Calculated properties

The reaction O-H* + Ge2H6 → O-GeH3* + GeH4 (first ligand exchange; GeH3 = germyl) on α-cristobalite SiO2(101) with 4.9 single silanols per nm² (1.63 nm² cell) was studied in HSE06-D3(BJ)//r2SCAN+rVV10, where its calculated gap of the thin slab with its surface states (before the step) equals 7.75 eV, its highest occupied level of the slab (before the step, relative to vacuum) equals -9.19 eV, its lowest unoccupied level of the slab (before the step, relative to vacuum) equals -1.44 eV, its calculated gap of the thin slab with its surface states (at the transition state) equals 4.15 eV, its calculated gap of the thin slab with its surface states (after the step, with any gaseous product gone) equals 7.33 eV and its highest occupied level of the slab (after the step, with any gaseous product gone, relative to vacuum) equals -8.53 eV.